- Nb4GeC3 (#194): TM (remark: doubtful: it includes the strain energy of another functional's geometry) formation energy from the elements -0.68 eV/atom
- Rh7Tl (#225): LDA (remark: doubtful: it includes the strain energy of another functional's geometry) formation energy from the elements 0.12 eV/atom
- Ta2CrCu (#123): PET-OMat-S (machine-learned potential) formation energy from the elements 0.05 eV/atom
- Co4CP (Fddd): PBEsol formation energy from the elements -0.19 eV/atom
- Sc2PdRh (#123): r²SCAN formation energy from the elements -1.01 eV/atom
- IrGe4 (P3121): SevenNet-0 (machine-learned potential) formation energy from the elements -0.20 eV/atom
- CoC4N2H4Br2 (#65): LDA (remark: doubtful) formation energy from the elements -0.26 eV/atom
- NbRh2Cu3Al2 (#156): HSE06 (remark: doubtful: it includes the strain energy of another functional's geometry) formation energy from the elements -0.36 eV/atom
- RbAsF4 (C2): PBEsol formation energy from the elements -2.42 eV/atom
- YPd (#63): PET-MAD-S 1.6 (machine-learned potential) formation energy from the elements -0.94 eV/atom [experiment: YPd (phase not stated): formation enthalpy -190 kJ/mol, or -0.984 eV/atom (298 K, high temperature calorimetry)]
- Hf8Pt (I4/mmm): r²SCAN formation energy from the elements -0.12 eV/atom
- C9H7Bi3 (#2): BEEF-vdW (remark: doubtful: it includes the strain energy of another functional's geometry) formation energy from the elements 0.40 eV/atom
- WMo2NbO8 (P2/m): PBEsol formation energy from the elements -2.12 eV/atom
- Ni3As2O8 (#2): PBEsol formation energy from the elements -0.94 eV/atom [experiment: Ni3As2O8 (phase not stated): formation enthalpy -1849.3 kJ/mol (298.15 K)]
- PdNi2B (#63): BLYP (remark: doubtful: it includes the strain energy of another functional's geometry) formation energy from the elements -0.08 eV/atom
- W2CrMn3 (#166): PET-OMat-S (machine-learned potential) formation energy from the elements -0.08 eV/atom